DFT results

At the DFT (PBE) level, MgPtO2 (R-3m) (uniaxial [11-20] strain of +2%) shows an average volume per atom of 12 Å^3/atom.

According to DFT (PBEsol), Ta2WCo9 (R3m) (+1.5% uniaxial strain along [0001]) has a density of states N(E) averaged over approximately EF ± 0.4 eV of 0.992 states/eV per atom, an energy relative to the unstrained structure of 3.548 meV per atom and a stress along the uniaxial loading direction (positive for tension) of 6.700 GPa.